Simulation summary

r²SCAN+rVV10 predicts that Fm-3m K2S(111) on Fd-3m Si(100), fit 2 has a minimum interfacial distance of 2.29 Å and an interface dipole (ID) of -3.18 eV.
r²SCAN+rVV10 predicts that P63mc CdSe (10-10) with a P6/mmm YGa2 (11-20) overlayer has a minimum interfacial distance of 2.47 Å and an interface dipole (ID) of -0.559 eV.
r²SCAN+rVV10 predicts that R-3m Bi2Te3 (0001) with a P4/mmm NbIr (100) overlayer has a minimum interfacial distance of 2.77 Å and an interface dipole (ID) of -0.799 eV.
r²SCAN+rVV10 predicts that I4/mmm Dy2O2Te (101) with a Fm-3m TiN (100) overlayer has a minimum interfacial distance of 2.14 Å and an interface dipole (ID) of 0.803 eV.